Task: estimate the PBEsol result for SnZnLi3 [R3m].
Answer: formation energy -0.32 eV per atom

Q: What does r2SCAN give for a Se substitutional on S in GaZnPS [R3m] (1 out of 7)?
A: The lattice constant a is 3.845 Å, the lattice constant c is 18.91 Å, the mean distance from the doped site to its 4 nearest neighbours is 2.455 Å and the change in volume per atom is 1.038 %.

Task: estimate the r2SCAN result for the (100) surface of LaNi2P2 [I4/mmm] (5.9 Å film).
Answer: work function 3.81 eV

Task: estimate the HSEsol result for a (001) film of InI (about 12 Å thick, with Tl for the outermost In).
Answer: ionization potential 5.41 eV

Task: estimate the MACE-MPA-0+D3(BJ) (machine-learned potential) result for SeS5 [C2] (remark: doubtful: it relaxed to a cell whose proportions differ from the given one's by over 8%).
Answer: volume 27.4 Å³ per atom

Q: What does r2SCAN+D3(BJ) give for Ge9Si [Cm]?
A: The calculated band gap is 0.60 eV.

Q: What does PBEsol give for InScO3 [R3c]?
A: The calculated band gap is 2.88 eV.

Q: What does SevenNet-l3i5 (machine-learned potential) give for HgZn2Cd2MgO6 [Cm]?
A: The bulk modulus is 102 GPa.

Q: What does PBEsol give for CrF3 [R-3c]?
A: The lattice constant a is 4.931 Å and the lattice constant c is 13.20 Å.
When it is measured, a = 4.98, c = 13.22 Å (trigonal).

Q: What does PBEsol0 give for a sheet of CdCl2-type CoCl2 [R-3m] (4 layers)?
A: The net magnetic moment is 1.00 μB per atom.

Task: estimate the LDA result for the SnGe(11-20) surface [P63/mmc] (6.2 Å thick) (remark: doubtful: it includes the strain energy of another functional's geometry).
Answer: surface energy 0.70 J/m²

Q: What does PBE give for the (001) surface of FeB-type HfSi [Pnma] (7.9 Å film)?
A: The surface energy is 2.30 J/m².

Q: What does PBE give for the hexagonal VSi2(0001) surface (4.2 Å thick)?
A: The work function is 4.32 eV.
Experiment gives VSi2 (P6222) a work function of 3.2 eV (298 K).

Q: What does PBEsol give for the (100) surface of BaCdAsF [P4/nmm] (6.6 Å film)?
A: The surface energy is 0.70 J/m².

Q: What does LDA give for a sheet of GeBiSbSe4 [R3m] (1 layer) (remark: doubtful)?
A: The electron affinity is 4.83 eV.

Task: estimate the PBEsol result for the NiVSi(110) surface [F-43m] (5.7 Å thick).
Answer: work function 4.73 eV